At the DFT (r2SCAN) level, CaY5N6 [C2/m] shows an average Bader volume of Ca of 11.8 Å^3, an average Bader volume of Y of 13.1 Å^3 and an average Bader volume of N of 16.6 Å^3.
According to DFT (r2SCAN), InNb₄SiC₂ [P-6m2] has an average Bader volume of Nb of 13.6 Å^3, an average Bader volume of In of 23.2 Å^3, an average Bader volume of Si of 18.4 Å^3 and an average Bader volume of C of 11.5 Å^3.
According to DFT (r2SCAN), Cu3Au2Si [Cm] has an average Bader volume of Cu of 11.5 Å^3, an average Bader volume of Au of 18.8 Å^3 and an average Bader volume of Si of 12.2 Å^3.
At the DFT (r2SCAN) level, ScZnGaSn [Pmmm] shows an average Bader volume of Sc of 11.8 Å^3, an average Bader volume of Zn of 17.5 Å^3, an average Bader volume of Ga of 20.5 Å^3 and an average Bader volume of Sn of 25.1 Å^3.
According to r2SCAN+rVV10, MnFe2Te3 [P21/m] has an average Bader volume of Mn of 12.9 Å^3, an average Bader volume of Fe of 13.5 Å^3 and an average Bader volume of Te of 36.2 Å^3.
At the r2SCAN+U level, NiP₂O₇ [R-3] shows an average Bader volume of Ni of 6.5 Å^3, an average Bader volume of P of 2.8 Å^3 and an average Bader volume of O of 14.0 Å^3.
According to r2SCAN+rVV10, La₅SrTe₆ [C2/m] has an average Bader volume of Sr of 19.7 Å^3, an average Bader volume of La of 25.0 Å^3 and an average Bader volume of Te of 44.1 Å^3.
At the DFT (r2SCAN) level, TiW4B6 [Cmmm] shows an average Bader volume of Ti of 8.1 Å^3, an average Bader volume of W of 12.9 Å^3 and an average Bader volume of B of 8.1 Å^3.
According to DFT (r2SCAN), Fe3Pt [I4/mmm] has an average Bader volume of Fe of 11.1 Å^3 and an average Bader volume of Pt of 19.2 Å^3.
According to DFT (r2SCAN), Ir₁₂VHf₃ [P4/mmm] has an average Bader volume of Hf of 10.8 Å^3, an average Bader volume of V of 8.5 Å^3 and an average Bader volume of Ir of 16.5 Å^3.
At the DFT (r2SCAN) level, Sc₄Y₃Se₈ [C2/m] shows an average Bader volume of Y of 15.2 Å^3, an average Bader volume of Sc of 11.9 Å^3 and an average Bader volume of Se of 32.1 Å^3.
At the DFT (r2SCAN) level, orthorhombic LaScO3 [Pnma] shows an average Bader volume of La of 18.1 Å^3, an average Bader volume of Sc of 8.1 Å^3 and an average Bader volume of O of 13.5 Å^3.
According to DFT (r2SCAN), HfYLa₂N₄ [P2/m] has an average Bader volume of La of 19.1 Å^3, an average Bader volume of Y of 12.9 Å^3, an average Bader volume of Hf of 11.8 Å^3 and an average Bader volume of N of 15.0 Å^3.
At the DFT (r2SCAN) level, Ti6CoP2 [P-62m] shows an average Bader volume of Ti of 11.4 Å^3, an average Bader volume of Co of 20.2 Å^3 and an average Bader volume of P of 21.6 Å^3.
At the r2SCAN+rVV10 level, FrSb₂Se₄ [P-1] shows an average Bader volume of Fr of 39.9 Å^3, an average Bader volume of Sb of 25.3 Å^3 and an average Bader volume of Se of 32.8 Å^3.
According to DFT (r2SCAN), Al₃Cu₂MnTi₃ [P-62m] has an average Bader volume of Ti of 11.1 Å^3, an average Bader volume of Mn of 18.7 Å^3, an average Bader volume of Cu of 19.3 Å^3 and an average Bader volume of Al of 13.4 Å^3.
According to DFT (r2SCAN), K₃Rb₄CsF₈ [R-3m] has an average Bader volume of Cs of 33.4 Å^3, an average Bader volume of Rb of 26.2 Å^3, an average Bader volume of K of 20.6 Å^3 and an average Bader volume of F of 18.4 Å^3.
According to DFT (r2SCAN), CaYCuS3 [Pnma] has an average Bader volume of Ca of 13.9 Å^3, an average Bader volume of Y of 14.1 Å^3, an average Bader volume of Cu of 12.6 Å^3 and an average Bader volume of S of 29.0 Å^3.
At the DFT (r2SCAN) level, NaGdPd2F8 [I422] shows an average Bader volume of Na of 8.3 Å^3, an average Bader volume of Gd of 13.9 Å^3, an average Bader volume of Pd of 16.4 Å^3 and an average Bader volume of F of 13.2 Å^3.
According to DFT (r2SCAN), Nb₆C₃N [R3] has an average Bader volume of Nb of 14.1 Å^3, an average Bader volume of C of 11.3 Å^3 and an average Bader volume of N of 10.2 Å^3.
According to DFT (r2SCAN), Sn₂Zn₃La₃ [Cmcm] has an average Bader volume of La of 26.0 Å^3, an average Bader volume of Zn of 24.5 Å^3 and an average Bader volume of Sn of 33.6 Å^3.
According to DFT (r2SCAN), AuCu₅Pd₁₂ [C2/m] has an average Bader volume of Pd of 15.2 Å^3, an average Bader volume of Cu of 11.3 Å^3 and an average Bader volume of Au of 16.9 Å^3.
At the DFT (r2SCAN) level, RhPrGe [Pnma] shows an average Bader volume of Pr of 19.9 Å^3, an average Bader volume of Rh of 21.6 Å^3 and an average Bader volume of Ge of 19.4 Å^3.
According to DFT (r2SCAN), Ba3H5Br [Cmcm] has an average Bader volume of Ba of 27.5 Å^3, an average Bader volume of H of 13.2 Å^3 and an average Bader volume of Br of 41.0 Å^3.